First-principles data

- Ir(111), with a quarter layer of O in fcc hollows (2×2), surface Ir atom (bonded to 9 Ir, and to B of the adsorbate; 1.2 Å below the adsorbate-free surface's top heavy atom) beside reacted BH3 (split into B (on Ir and O), 2 × H (on Ir) and OH (with O from the slab, with no bond to the surface)), coverage 0.98 per nm²: PBEsol ΔSCF on r²SCAN+rVV10 geometries (remark: its lab check passed, but had no case like this; other products may be lower) core-level Ir 4f7/2 binding energy (from the Fermi level, calibrated to one measured line) 60.46 eV, core-level Ir 4f7/2 binding-energy shift (relative to the substrate's own line) -0.35 eV